DFT results

DFT (PBEsol) gives rhombohedral Rb₂TaNbO₆ in R3m, #160 a static relative permittivity of 45. PET-OMAD-S (machine-learned potential) predicts that tetragonal SrPbSe₂ in P4/mmm, #123 has a bulk elastic modulus of 46 GPa. PET-OMAD-S (machine-learned potential) gives trigonal GaAlN₂ in P3m1, #156 (at 12 GPa) a Tr(κ_L)/3 at 300 K of 198.5 W/(m K), a phonon thermal conductivity perpendicular to the c-axis at 300 K of 228.9 W/(m K), a lattice thermal conductivity in the c direction at 300 K of 137.7 W/(m K) and an average lattice thermal conductivity of the isotopically pure crystal at 300 K of 220.7 W/(m K). DFT-LDA predicts that tetragonal SrCa₂LiN in P4/mmm, #123 has a calculated band gap of 0.0 eV. DFT (PBEsol) gives monoclinic Li₂InRhO₄ in P2/m, #10 a transverse wave speed c_T in a polycrystalline solid of 2.752 km/s and a Debye temperature (elastic) of 425.2 K. hybrid DFT (HSE06) gives tetragonal Mg₂HfZr₇Zn₂ in I4mm, #107 a volume per atom of 22 Å³/atom. DFT (r2SCAN) predicts that orthorhombic Sc₃Bi₂S in Immm, #71 has a density of 6.767 g/cc, a nearest-neighbor distance averaged over all atoms of 2.795 angstrom, a lattice parameter along the a axis of 3.993 angstrom, a b of 5.830 angstrom, a lattice parameter c of 12.33 angstrom and an average of the 6 shortest interatomic distances from the Bi site of 2.963 angstrom. PBEsol on HSE06 bands + SOC gives trigonal ScIn₂N₃ in P3m1, #156 a direction-averaged μ_e at 300 K of 1189 cm² V⁻¹ s⁻¹, a μ_n (⊥ c, T = 300 K) of 1313 cm² V⁻¹ s⁻¹, a c-axis component of the electron mobility tensor at 300 K of 940.1 cm² V⁻¹ s⁻¹, a 300 K electron mobility averaged within the strain plane of 1313 cm² V⁻¹ s⁻¹, an out-of-plane component of the electron mobility μ_n under in-plane strain (300 K) of 940.1 cm² V⁻¹ s⁻¹ and a one-third of the trace of the hole mobility tensor at 300 K of 35.27 cm² V⁻¹ s⁻¹. sX-LDA gives rhombohedral Cd₂Be₂S₃Se in R3m, #160 (-0.5% uniaxial strain along [1-100]) a calculated direct gap E_g,dir of 2.202 eV. GAM predicts that SrInO6I in P312 has a C13 of 42.85 GPa, a C33 of 91.07 GPa, a C44 of 34.31 GPa, a ν (Hill average) of 0.291, an isotropic aggregate V_P of 5.142 km/s and a transverse wave speed c_T in a polycrystalline solid of 2.792 km/s. hybrid DFT (HSE06) predicts that Hg4Zn4Se5S3 in P1 has a formation energy per atom of -0.6 eV/atom. RS-DDH gives RbHS in Cmcm (+1% biaxial strain in the (001) plane) a calculated band gap of 5.7 eV. rVV10 gives HfZrTiS6 in Cm (+2.4% uniaxial strain along [010], other dimensions held) a calculated direct gap E_g,dir of 0.451 eV. SevenNet-0 (machine-learned potential) predicts that tetragonal MnGaSi in I4/mmm, #139 (+2% biaxial strain in the (001) plane, other dimensions held) has a frequency of the lowest Γ-point optical mode (negative values denote imaginary frequencies) of 58.06 cm^-1. rev-vdW-DF2 predicts that trigonal Zr₂Mo in P-3m1, #164 has a N(E) within ~0.2 eV of E_F of 1.231 states/eV per atom. HISS predicts that tetragonal Y₂ZrN₃ in I4/mmm, #139 has a N(E) within ~0.2 eV of E_F of 0.156 states/eV per atom. r2SCAN+SOC predicts that cubic ZnRh₂In in Fm-3m, #225 has a N(E) within ~0.2 eV of E_F of 0.311 states/eV per atom and a mean magnitude of the group velocity on the Fermi surface of 6.977 10⁵ m/s. r2SCAN+D3(BJ) predicts that Li3Cl2At in Imm2 (+1.2% biaxial strain in the (001) plane) has an ε_∞ (isotropic average) of 2.907 and an orientationally averaged refractive index in the long-wavelength limit of 1.705. SevenNet-l3i5 (machine-learned potential) predicts that CoAl2 in Fm-3m has a formation energy per atom of -0.3 eV/atom. TASK predicts that tetragonal YScIn₂N₄ in P4mm, #99 (-3% uniaxial strain along [001], other dimensions held) has a calculated direct gap E_g,dir of 1.559 eV. TASK predicts that cubic Ca₃PCl₃ has a calculated band gap of 3.0 eV. hybrid DFT (HSE06) gives monoclinic Sc₄TiVNi₆ in C2/m, #12 a calculated band gap of 0.0 eV. DFT (r2SCAN) gives tetragonal TaCo₂B₂ in I4/mmm, #139 (remark: without LO-TO splitting) a highest phonon wavenumber at q = 0 (without LO–TO splitting) of 666 cm^-1. DFT (r2SCAN) gives trigonal AlLaNi₂As₂ in P-3m1, #164 a density of 7.144 g/cc, a nearest-neighbor distance averaged over all atoms of 2.556 angstrom, a lattice parameter along the a axis of 4.055 angstrom, a lattice parameter c of 7.069 angstrom and an average of the 12 shortest interatomic distances from the Al site of 2.677 angstrom.